Computed values

ordered Sr₀.₅Ba₀.₅O in I4₁/amd, no. 141 was studied in SOGGA11, where its mean atomic volume equals 20 Å³ per atom.

BeCdSe₂ in Cm, no. 8 (biaxially strained by -1.5% in the (010) plane) was studied in DFT (PBEsol), where its energy relative to the unstrained structure equals 3.791 meV atom⁻¹ and its average of the two in-plane principal stresses (tension taken as positive) equals -1.861 GPa.

Within DFT (PBEsol), CsZnSb in P-6m2 (remark: doubtful) is found to have a static dielectric constant κ of 18.

Within DFT (r2SCAN), TaRuAs in F4̄3m, no. 216 (remark: doubtful) is found to have an electron effective mass m* of 0.25 mₑ.

Within GLLB-SC, macedonite (PbTiO₃) is found to have a computed minimum direct band gap of 4.236 eV.

Li₂TaNbO₄ in P3̄m1, no. 164 (m/n superlattice, m = 2, n = 2) was studied in DFT (r2SCAN), where its mean atomic volume equals 9 Å³ per atom.

Within DFT (PBEsol), BeZn₃SeTe₃ in Amm2, no. 38 is found to have a wavenumber of the lowest-lying optical phonon at the Brillouin zone centre (negative if imaginary) of 45.53 cm-1.

Within PET-OMat-S (machine-learned potential), SrCdBiF in P4/nmm, no. 129 (+1% uniaxial strain parallel to [110]) is found to have an energy relative to the unstrained structure of 0.258 meV atom⁻¹ and a σ_uniaxial (tensile > 0) of 0.322 GPa.